Computed values

AgInGeO4 (space group I-4), (100) surface, 13.5 Å film by r²SCAN → surface energy per unit area 0.85 J m-2
HfSnO4 (space group P2/c, #13), (010) surface, 11.5 Å film by r²SCAN → surface energy per unit area 1.64 J m-2
Fe2Co2Al (space group R-3m, #166), (0001) surface, 4.1 Å film by GGA-PBEsol → surface energy per unit area 2.86 J m-2
Au5Zn2Al2 (space group C2/m, #12), (001) surface, 15.5 Å film by r²SCAN (remark: doubtful: the cells may differ in a second way, such as a distortion that only some of them made, so their differences needn't come from the stated change) → surface energy per unit area 0.70 J m-2
CaPtZnAl2 (space group I4mm, #107), (100) surface, 12.4 Å film by LDA (remark: doubtful: it includes the strain energy of another functional's geometry) → surface energy per unit area 1.46 J m-2
BaAg2SiS2Te2 (space group C2, #5), (100) surface, 14.2 Å film by r²SCAN (remark: doubtful: the cells may differ in a second way, such as a distortion that only some of them made, so their differences needn't come from the stated change) → surface energy per unit area 0.22 J m-2
ZrTaC (space group C2/m, #12), (110) surface, 12.1 Å film by GGA-PBEsol → surface energy per unit area 2.92 J m-2
MgSc5Ir4 (space group P4/mmm, #123), (110) surface, 4.4 Å film by optB88-vdW (remark: doubtful: it includes the strain energy of another functional's geometry) → surface energy per unit area 1.54 J m-2
ScIrCoSn (space group F-43m, #216), (110) surface, 4.4 Å film by r²SCAN → surface energy per unit area 1.51 J m-2
MnPt2Zn8 (space group Immm, #71), (010) surface, 10.5 Å film by HSE (remark: not the ground state; doubtful: it includes the strain energy of another functional's geometry) → surface energy per unit area 0.79 J m-2
TaW4Mo (space group P-3m1, #164), (10-10) surface, 11.7 Å film by GGA-PBEsol → surface energy per unit area 3.81 J m-2
ZrCr6Ge6 (space group P6/mmm), (10-11) surface, 11.5 Å film by GGA-PBEsol → surface energy per unit area 1.95 J m-2
V3AsN (space group Cmcm, #63), (110) surface, 8.8 Å film by HSEsol (remark: doubtful: it includes the strain energy of another functional's geometry) → surface energy per unit area 2.12 J m-2
HfZr3Nb (space group P-1), (010) surface, 7.0 Å film by r2SCAN+SOC (remark: doubtful: it includes the strain energy of another functional's geometry) → surface energy per unit area 1.67 J m-2
Pd3Bi (space group Pmma, #51), (100) surface, 7.0 Å film by HSE12 (remark: doubtful: it includes the strain energy of another functional's geometry) → surface energy per unit area 0.95 J m-2
SrNiGe2 (space group R-3m, #166), (11-20) surface, 8.0 Å film by BEEF-vdW (remark: doubtful: it includes the strain energy of another functional's geometry) → surface energy per unit area 0.78 J m-2
VO2 (space group Cmcm), (110) surface, 4.7 Å film by GGA-PBEsol → surface energy per unit area 0.56 J m-2
Pt3AuZn4 (space group P4/mmm, #123), (110) surface, 10.1 Å film by r²SCAN → surface energy per unit area 1.58 J m-2
InAlSe2 (space group P-1, #2), (010) surface, 15.1 Å film by PET-MAD-S 1.6 (machine-learned potential) → surface energy per unit area 0.16 J m-2
YPtPdIn (space group F-43m, #216), (110) surface, 7.1 Å film by TM (remark: doubtful: it includes the strain energy of another functional's geometry) → surface energy per unit area 1.36 J m-2
Au2AgAl (space group P4/mmm, #123), (110) surface, 6.6 Å film by GGA-PBEsol → surface energy per unit area 1.03 J m-2
Ca3HfZr2N6 (space group C2/m, #12), (100) surface, 7.0 Å film by r²SCAN → surface energy per unit area 1.08 J m-2
LaRhSn2 (space group Cmcm, #63), (001) surface, 6.9 Å film by PET-OMat-S (machine-learned potential) → surface energy per unit area 0.85 J m-2
HfZrAg (space group I4mm, #107), (110) surface, 4.5 Å film by rev-vdW-DF2 (remark: doubtful: it includes the strain energy of another functional's geometry) → surface energy per unit area 1.88 J m-2
Ag5Cu4 (space group Fmmm), (010) surface, 4.0 Å film by optPBE-vdW (remark: doubtful: it includes the strain energy of another functional's geometry) → surface energy per unit area 1.10 J m-2
K2MnHgCl6 (space group P-1, #2), (110) surface, 14.4 Å film by GGA-PBEsol (remark: not the ground state) → surface energy per unit area 0.06 J m-2
Fe2CoPd3 (space group P4/mmm), (110) surface, 3.7 Å film by PET-OMat-S (machine-learned potential) → surface energy per unit area 1.76 J m-2
Y3ZnN (space group Cmcm), (100) surface, 3.5 Å film by r²SCAN → surface energy per unit area 1.04 J m-2
Ra2TeF2 (space group I4/mmm, #139), (100) surface, 6.6 Å film by r2SCAN+D3(BJ)-ATM → surface energy per unit area 0.95 J m-2
Zr2InN (space group R-3m), (11-20) surface, 4.9 Å film by r²SCAN → surface energy per unit area 1.64 J m-2
Sr2GdO4 (space group Pbam, #55), (100) surface, 6.1 Å film by GGA-PBEsol → surface energy per unit area 1.24 J m-2
Y3Pt2Ga4 (space group C2/m), (001) surface, 15.4 Å film by GGA-PBEsol → surface energy per unit area 1.28 J m-2